Computed values

PBEsol run on rutile IrO2, at 4 GPa finished: c-axis resistivity scaling figure of merit (ρ0λ) = 15.23 10⁻¹⁶ Ω m²
PBE+D3(BJ) run on Si6GeSn5 (Cm, #8), +6.75% shear deformation between [010] and [001] finished: computed Eg = 0.0 eV
PBE0 run on CuInF4 (C2/m, #12), biaxial ε∥ = -0.8%, (001) plane (remark: doubtful: the step to a band edge, which was taken from another method's bands, may not hold here) finished: computed lowest direct bandgap = 1.683 eV
PBE+D3(BJ) run on Ti2SiTe6 (C2/m), +1% biaxial strain in the (001) plane finished: cell parameter a = 20.34 Å, b-axis lattice constant = 3.664 Å, lattice parameter c = 6.259 Å, density ρ = 6.335 g/cm^3, average nearest-neighbour interatomic distance = 2.730 Å, d_min(Ti–first shell) = 2.737 Å
PBE run on In2GeSiO7 (Cm), +0.75% biaxial strain in the (100) plane finished: strain energy = 0.862 meV per atom, avg. in-plane stress (+ = tension) = 1.399 GPa
LDA run on CaAg4Cd2Sn (R-3m) finished: average volume per atom = 19 Å3/atom
PBE+D3(BJ) run on beta-GaSe finished: cell parameter a = 3.777 Å, lattice parameter c = 15.97 Å, density ρ = 5.006 g/cm^3, average nearest-neighbour interatomic distance = 2.467 Å [measured: a = 3.755, c = 15.94 Å (hexagonal), density 5.03 g/cm³ (hexagonal)]
rev-vdW-DF2 run on W3MoS4Se4 (Pmm2, #25) finished: cell parameter a = 3.234 Å, b-axis lattice constant = 12.72 Å, lattice parameter c = 5.603 Å, density ρ = 7.861 g/cm^3, average nearest-neighbour interatomic distance = 2.479 Å, d_min(S–first shell) = 2.421 Å
r2SCAN run on SnSi4Ge5 (I-4m2, #119) finished: electron effective mass = 0.29 mₑ
r2SCAN run on Bi2FeAlO6 (R3, #146) (remark: not the ground state) finished: average volume per atom = 12 Å3/atom
r2SCAN run on HfZr2TiO8 (I-42m, #121), +0.5% strain applied along the [110] axis (remark: doubtful) finished: electron effective mass = 2.94 mₑ
rev-vdW-DF2 run on GeSi5C5Sn (P3m1, #156), biaxial ε∥ = +1.2%, (0001) plane finished: out-of-plane strain ε⊥ for the (0001) orientation = -0.174 %
MACE-MPA-0 (machine-learned potential) run on Hg4ZnS5 (R3m) finished: average volume per atom = 26 Å3/atom
LDA run on rhombohedral WS2, +1.2% shear deformation between [1-100] and [0001] finished: strain energy = 0.211 meV per atom, τ = 0.328 GPa
PBEsol run on La4Y2O9 (R3, #146), biaxial ε∥ = +1%, (0001) plane finished: electron effective mass = 1.08 mₑ
PBE run on TaNbP2 (Imm2, #44), +1.5% strain applied along the [010] axis finished: longest P bond length in the first coordination shell = 2.553 Å, average Poisson strain = -0.483 %